Calculated properties

formula	space group	case	theory	calculated band-gap energy [eV]
Mn2SeSO8	Amm2	+1% biaxial strain in the (001) plane	PBE	0.82
Ba2ZnWO6	Fm-3m	-	WC	2.96